r²SCAN predicts that NbV4N2 [C2/m] has an interband ε2 (0.5 eV) of 85, an interband ε2 (0.75 eV) of 59, an interband ε2 (1 eV) of 46, an interband ε2 (1.25 eV) of 38, an interband ε2 (1.5 eV) of 31 and an interband ε2 (2 eV) of 28.
r²SCAN gives Cu3Au2 [Immm] an interband ε2 (0.5 eV) of 63, an interband ε2 (0.75 eV) of 42, an interband ε2 (1 eV) of 15, an interband ε2 (1.25 eV) of 7.8, an interband ε2 (1.5 eV) of 4.6 and an interband ε2 (2 eV) of 8.8.
r²SCAN predicts that Dy3Cu4Ge4 [Immm] has an interband ε2 (3 eV) of 17 and an interband ε2 (5 eV) of 9.6.
r²SCAN predicts that SrMg9Pd3 [C2/m] has an interband ε2 (0.5 eV) of 137, an interband ε2 (0.75 eV) of 68, an interband ε2 (1 eV) of 37, an interband ε2 (1.25 eV) of 23, an interband ε2 (1.5 eV) of 14 and an interband ε2 (2 eV) of 7.7.
r²SCAN predicts that Ca2Ga3Si [Pmm2] has an interband ε2 (3 eV) of 12 and an interband ε2 (5 eV) of 7.4.
r²SCAN predicts that Mg2ZrPt9 [P4/mmm] has an interband ε2 (3 eV) of 14 and an interband ε2 (5 eV) of 7.8.
r²SCAN predicts that MgPd6Pt2 [P42/mnm] has an interband ε2 (0.5 eV) of 112, an interband ε2 (0.75 eV) of 68, an interband ε2 (1 eV) of 48, an interband ε2 (1.25 eV) of 37, an interband ε2 (1.5 eV) of 29 and an interband ε2 (2 eV) of 18.
r²SCAN gives Sc12Cu6In [Im-3] an interband ε2 (0.5 eV) of 52, an interband ε2 (0.75 eV) of 58, an interband ε2 (1 eV) of 45, an interband ε2 (1.25 eV) of 34, an interband ε2 (1.5 eV) of 26 and an interband ε2 (2 eV) of 17.
r²SCAN predicts that FeRh8 [I4/mmm] has an interband ε2 (3 eV) of 16 and an interband ε2 (5 eV) of 4.1.
r²SCAN predicts that Sc4BiP2 [Cmcm] has an interband ε2 (0.5 eV) of 32, an interband ε2 (0.75 eV) of 19, an interband ε2 (1 eV) of 11, an interband ε2 (1.25 eV) of 7.9, an interband ε2 (1.5 eV) of 7.5 and an interband ε2 (2 eV) of 12.
r²SCAN predicts that Y4C2O [Imma] has an interband ε2 (3 eV) of 6.2 and an interband ε2 (5 eV) of 5.2.
r²SCAN gives Ni4GeSi [Pnma] an interband ε2 (0.5 eV) of 31, an interband ε2 (0.75 eV) of 37, an interband ε2 (1 eV) of 33, an interband ε2 (1.25 eV) of 33, an interband ε2 (1.5 eV) of 33 and an interband ε2 (2 eV) of 22.
r²SCAN predicts that Sr3In2Sn2 [C2/m] has an interband ε2 (3 eV) of 13 and an interband ε2 (5 eV) of 5.3.
r²SCAN gives TiNb6V [Cmmm] an interband ε2 (3 eV) of 18 and an interband ε2 (5 eV) of 15.
r²SCAN gives Ti2GaAl3 [Cmmm] an interband ε2 (3 eV) of 13 and an interband ε2 (5 eV) of 18.
r²SCAN predicts that Mn2CuAl3 [P4/mmm] has an interband ε2 (3 eV) of 18 and an interband ε2 (5 eV) of 8.4.